DFT results

NaHoCl4 (P2/c) by r²SCAN+rVV10 → mean electron mass 1.80 electron masses